{"formula": "RuO4* → RuO3* + O* on Ru(10-11)", "xc": "rev-vdW-DF2", "remark": "this method missed its lab check; it probably has a faster way to split", "activation barrier from the adsorbed reactant [eV]": 0.12, "energy of the transition state relative to the gas-phase reactant [eV]": -6.08}
{"formula": "decomposition of adsorbed SiI2(CH3)2 to adsorbed SiI2CH3 and adsorbed CH3 on the Mo(110) surface", "xc": "optB88-vdW//rev-vdW-DF2", "remark": "the same calculation in rev-vdW-DF2 missed its lab check; the path may rise further; it probably has a faster way to split; only an estimate, as no saddle converged; further bonds break past the saddle", "activation barrier from the adsorbed reactant [eV]": 0.34, "energy of the transition state relative to the gas-phase reactant [eV]": -1.17}
{"formula": "splitting of surface-bound AlCl into adsorbed aluminum and chlorine atoms on Rh(211)", "xc": "rev-vdW-DF2", "remark": "this method missed its lab check", "activation barrier from the adsorbed reactant [eV]": 0.40, "energy of the transition state relative to the gas-phase reactant [eV]": -3.64}